Calculated properties

* RhCo2NiAl4 in R-3m, (10-10) surface, 4.7 Å film: PBEsol (remark: doubtful) magnetic moment per atom 0.01 μ_B/atom